First-principles data

crystal & space group & theory & hole eff. mass (b direction) [m₀] & hole effective mass along [101] [m₀] & hole effective mass along [10−1] [m₀] \\
\hline
monoclinic AgYCa2S4 & P2/m & r2SCAN & 0.51 & 0.81 & 7.1 \\